First-principles data

Calculations on Au<sub>2</sub>Zn<sub>2</sub>Sn [I4/mmm, tetragonal] (wavelength: 633, thickness: 10) with GGA-PBEsol yield a mean absorption of a small sphere in water from 400 to 700 nm of 11.2 μm² per μm³, a mean absorption of a small sphere in water from 700 to 1350 nm of 2.2 μm² per μm³ and a mean ε2 of the transitions between bands from 800 to 2500 nm of 59.4.
With r²SCAN, we obtain for CaGaAl [Pnma] (wavelength: 260, thickness: 10) a mean absorption of a small sphere in water from 400 to 700 nm of 10.0 μm² per μm³, a mean absorption of a small sphere in water from 700 to 1350 nm of 4.1 μm² per μm³ and a mean ε2 of the transitions between bands from 800 to 2500 nm of 26.8.